When the reaction H2 → H* + H* on disordered RuO2 layer on Ru(0001), with 3.8 OH per nm² (a model of ruthenium's native oxide) (1.57 nm² cell, gas at 10 Pa) is calculated with transition-state theory on rev-vdW-DF2//r2SCAN+rVV10 (remark: r2SCAN+rVV10 missed its lab check on barriers; its electronic state is in doubt; one patch of a glass that a learned potential made; with estimated vibrations), the log10 of the first-order rate constant for reaction of the adsorbed species, in s⁻¹, at 250 °C is 13.0.
When a neutral Be atom on In's site in clean InP(001)-2×4 with mixed dimers (2.77 nm² cell) is calculated with r2SCAN+rVV10, the Bader charge of the Be atom (in the top atomic layer) is 1.28 e, the Bader charge of the Be atom (in the second atomic layer (a fourfold site next to two cations)) is 1.45 e, the Bader charge of the Be atom (in the second atomic layer (a threefold site next to one cation)) is 1.51 e, the Bader charge of the Be atom (in the fourth atomic layer) is 1.61 e and the Bader charge of the Be atom (in the sixth atomic layer) is 1.61 e.